First-principles data

crystal & symmetry & case & theory & remark & highest zone-center phonon [cm⁻¹] & experiment \\
\hline
trigonal AuCu$_2$InSn$_4$ & P-3m1, trigonal & - & DFT-PBEsol & without LO-TO splitting & 188 & - \\
Ag2TiTe3 & Cmc21 & - & SevenNet-0 (machine-learned potential) & without LO-TO splitting & 231 & - \\
orthorhombic Hg$_2$PbTe$_3$ & Cmc2$_1$, orthorhombic & - & PET-MAD-S 1.6+D3(BJ) (machine-learned potential) & without LO-TO splitting & 143 & - \\
monoclinic Nb$_2$NiSb & P2$_1$/m, monoclinic & - & PET-OMat-S (machine-learned potential) & without LO-TO splitting & 260 & - \\
rhombohedral AuGa$_4$Sb & R-3m, rhombohedral & - & DFT-HSE06 & without LO-TO splitting & 159 & - \\
rhombohedral CrFe$_3$ & R-3m, rhombohedral & - & MACE-MPA-0 (machine-learned potential) & without LO-TO splitting & 240 & - \\
hexagonal Ti$_4$CdSiC$_2$ & P-6m2, hexagonal & - & DFT-PBEsol & without LO-TO splitting & 652 & - \\
Mn2FeNi2CoAl2 & P-4m2 & - & DFT-r2SCAN & without LO-TO splitting & 362 & - \\
K8NaLi3Sb4 & Imm2 & - & PET-MAD-S 1.6 (machine-learned potential) & without LO-TO splitting & 254 & - \\
Mn2CrSi & I4/mmm & - & DFT-PBEsol & doubtful; without LO-TO splitting & 391 & - \\
trigonal Mg$_5$ZnS$_2$Te$_4$ & P3m1, trigonal & - & DFT-PBEsol & without LO-TO splitting & 368 & - \\
trigonal ordered Hf$_{0.5}$Zr$_{1.5}$PbAs & P3m1, trigonal & - & SevenNet-0 (machine-learned potential) & without LO-TO splitting & 200 & - \\
Sn5Ge6C & Pm & - & PET-OMAD-S (machine-learned potential) & without LO-TO splitting & 563 & - \\
tetragonal MgPd$_5$Sn & P4/mmm, tetragonal & - & rVV10 & without LO-TO splitting & 232 & - \\
tetragonal PbLiSeF & P4/nmm, tetragonal & - & DFT-PBEsol & without LO-TO splitting & 404 & - \\
monoclinic C$_2$H$_7$ClN$_4$O$_5$ & P2$_1$/c, monoclinic & at 6 GPa & r²SCAN+D3(BJ) & without LO-TO splitting & 3676 & - \\
trigonal NiAgB$_2$F$_8$ & P-3m1, trigonal & - & SevenNet-l3i5 (machine-learned potential) & without LO-TO splitting & 1059 & - \\
nickeline (NiAs) & P6$_3$/mmc, hexagonal & +2.25% biaxial strain in the (0001) plane, other dimensions held & DFT-r2SCAN & without LO-TO splitting & 278 & - \\
Mo3Pt4Co & Cmm2 & - & MACE-MPA-0 (machine-learned potential) & without LO-TO splitting & 147 & - \\
trigonal CrW$_3$C$_2$N$_2$ & P3m1, trigonal & - & MACE-MPA-0 (machine-learned potential) & without LO-TO splitting & 646 & - \\
monoclinic HgCuO & P2$_1$/m, monoclinic & - & MACE-MPA-0 (machine-learned potential) & without LO-TO splitting & 620 & - \\
rhombohedral Sc$_2$SbSe & R-3m, rhombohedral & - & GAM & without LO-TO splitting & 204 & - \\
ZrVCu2Sn4 & P4mm & - & DFT-PBEsol & without LO-TO splitting & 214 & - \\
monoclinic Co$_2$Ni$_2$CuAl$_5$ & P2/m, monoclinic & - & SevenNet-l3i5 (machine-learned potential) & without LO-TO splitting & 354 & - \\
YTaO4 & P-4m2 & at 2.5 GPa & DFT-r2SCAN & without LO-TO splitting & 686 & YTaO4 (M fergusonite (monoclinic)) at ambient pressure: highest zone-centre phonon 825 cm⁻¹ (Raman-active modes only, Raman spectroscopy) \\
tetragonal CaPtPd$_2$ & P4/mmm, tetragonal & - & DFT-PBEsol & without LO-TO splitting & 244 & - \\
rhombohedral Ga$_6$O & R-3m, rhombohedral & - & DFT-PBEsol & without LO-TO splitting & 574 & - \\
CdZnS2 & P-4m2 & +1.6% biaxial strain in the (110) plane & DFT-PBEsol & without LO-TO splitting & 312 & - \\
CuAu-ordered GaP$_{0.5}$As$_{0.5}$ & P-4m2, tetragonal & -2% biaxial strain in the (001) plane & DFT-PBEsol & without LO-TO splitting & 354 & - \\
rhombohedral Ca$_2$Sc$_3$GaB$_4$O$_{14}$ & R3, rhombohedral & - & SevenNet-0 (machine-learned potential) & without LO-TO splitting & 1216 & - \\
tetragonal Ca$_3$Ag$_2$Al & P4/mmm, tetragonal & - & PET-OMat-S (machine-learned potential) & without LO-TO splitting & 210 & - \\
Cd4Hg3Se3Te4 & R3m & - & PET-OMAD-S (machine-learned potential) & without LO-TO splitting & 179 & - \\